First-principles data

[DFT (r2SCAN)] cubic STO (Pm3̄m, #221), Y-for-Ti substitution: net atomic charge of Y from Bader analysis, defect charge state +1 = 2.18 e